Calculated properties

Cleavage along the (01-12) plane of AlN [P63mc] (wurtzite structure, with a stepped cut in a cell of 6.21 × 7.96 Å at 67°) was studied in PBEsol on rescaled r²SCAN geometries (remark: not checked against measurements; may depend on the slab's thickness), where its relaxed work of separation (both faces together, for the lowest structure found in r2SCAN) equals 6.01 J/m². A Zn atom (bonded to 4 O at 1.90 to 2.10 Å) in amorphous InGaZnO4 of low density (4.75 g/cm³) (defect-free, quenched sample 6) was studied in LAK on r²SCAN geometries (remark: such values missed their lab check; a learned potential made the glass), where its quadrupole coupling C_Q of ⁶⁷Zn equals 28.1 MHz. The reaction N-H* + SiMe3Cl → N-SiMe3* + HCl (SiMe3Cl = chlorotrimethylsilane) on amorphous Si3N4 surface with 4.3 NH2 nm⁻² and 4.3 NH nm⁻² (1.16 nm² supercell) was studied in ωB97M-V//r²SCAN+rVV10 (remark: not checked against measurements; its edge-sharing tetrahedra may be unusually reactive; one patch of a glass that a learned potential made; the slab has a lower form), where its reaction energy (from the separated reactants to the separated products) equals 0.04 eV. a free pair of neutral yttrium and iridium atoms (zero of energy at infinitely separated atoms, lowest electronic state obtained) was studied in scalar-relativistic LDA (remark: not checked against measurements; lacks spin-orbit coupling, which matters here), where its interaction energy (1.1 Å apart) equals 134.7 eV, its interaction energy (1.2 Å apart) equals 80.07 eV, its interaction energy (1.3 Å apart) equals 46.11 eV, its interaction energy (1.4 Å apart) equals 24.77 eV, its interaction energy (1.5 Å apart) equals 11.39 eV and its interaction energy (1.6 Å apart) equals 3.094 eV. Within HSE06, substitutional B on the C site adjacent to substitutional O on the C site in 4H-SiC [P63mc] (4H polytype, charge 0, spin 1/2, on the hexagonal site of C and the quasi-cubic site of C, about Cs symmetry, nucleus: O with 3 Si at 1.81 to 1.88 Å, part of the defect, 2.63 Å from the atom with the most spin) is found to have a net p spin on the atom (in its PAW sphere) of 0.046 electrons. TaGe2 [P6222] (r²SCAN geometry) was studied in PBEsol, where its ballistic conductance per area (across the (0001) plane) equals 0.396 ×10¹⁵ S/m², its ballistic conductance per area (across the (10-10) plane) equals 0.434 ×10¹⁵ S/m², its ballistic conductance per area (across the (11-20) plane) equals 0.449 ×10¹⁵ S/m² and its ballistic conductance per area (across the (10-11) plane) equals 0.441 ×10¹⁵ S/m². An In atom (with a share of the trapped electrons; neighbours O at 2.09, 2.15, 2.38 and 2.54 Å; nearest metal Zn at 2.61 Å; 3.06 Å from the defect) at interstitial H (charge -1; as a hydroxyl; nearest metals In at 2.7 Å, In at 2.7 Å, In at 2.9 Å, In at 3.1 Å and Zn at 3.1 Å) in amorphous In-Zn oxide (In:Zn = 1:1) was studied in r2SCAN (remark: such values missed their lab check, which had only other elements; a learned potential made the glass; it may ionize in a larger cell; metals trap two of the electrons, and in HSE06 such forms are almost never as stable as charge +1; includes a lasting rearrangement of the glass), where its quadrupole coupling C_Q of ¹¹⁵In equals -386 MHz and its field-gradient asymmetry η equals 0.88. CaPdSn2 [Cmcm] (r2SCAN structure, axes a < c < b) was studied in LAK + Boltzmann transport with a constant mean free path (remark: the same calculation in r2SCAN missed its lab check), where its apparent carrier density from the size of the mean Hall coefficient at 295 K equals 3.48 ×10²² cm⁻³ and its Hall mobility at 295 K per nm of mean free path equals 0.977 cm²/(V s). Within r²SCAN+rVV10, benzaldehyde adsorbed on α-cristobalite SiO2(101) with 2.4 OSiMe3 and 2.4 OH per nm² (associative (non-dissociative) adsorption at 0.61 nm⁻²) (remark: distant slab atoms move, so it may depend on the cell's size; one of several forms of this termination; at best metastable, as a reacted form is lower in r2SCAN+rVV10) is found to have a shortest hydrogen bond (O-H···O, from the surface's H to the acceptor) of 1.67 Å, a largest change in C-O bond length on adsorption of 0.016 Å and a largest change in C-C bond length on adsorption of -0.013 Å. the reaction Mo(N(CH3)2)4* → Mo(N(CH3)2)3* + N(CH3)2* on Mo(110) precovered with 4.6 NH per nm² (surface cell area 1.75 nm²) was studied in harmonic transition-state theory on RPBE//rev-vdW-DF2 (remark: may be too fast, as any rise to the separated fragments isn't counted; the reactant is unbound in this method, so this means little), where its log10 of the forward rate constant in s⁻¹ (200 °C) equals 9.4, its log10 of the forward rate constant in s⁻¹ (300 °C) equals 9.9 and its log10 of the forward rate constant in s⁻¹ (400 °C) equals 10.3. A C atom (bonded to H and 2 C, and to 2 Ru of the surface) of intact adsorbed 3-hexyne on Ru(0001) with 1 ML of H in fcc sites (0.99 nm⁻² coverage) was studied in r²SCAN ΔSCF on r²SCAN+rVV10 geometries (remark: not checked against measurements; at best metastable, as a reacted form is lower; a bond of the surface opens), where its core-level C 1s binding-energy shift (relative to C bonded to 2 C in gaseous hexyne, after adding the adsorbate-free surface's work function) equals -0.66 eV, its initial-state part of the C 1s shift (relative to C bonded to 2 C in gaseous hexyne, after adding the adsorbate-free surface's work function) equals 2.60 eV and its final-state (screening) part of the C 1s shift (relative to C bonded to 2 C in gaseous hexyne, after adding the adsorbate-free surface's work function) equals -3.26 eV. the gas-phase ion-pair formation e⁻ + GeH3I → GeH3⁺ + I⁻ + e⁻ was studied in ωB97M-V//ωB97X-D3(BJ) (remark: not checked against measurements), where its thermochemical threshold energy at 0 K equals 7.72 eV.